Simulation summary

monoclinic Sr2PbO2S2 (space group C2/m)
functional: HSE12s
calculated band gap: 2.2 eV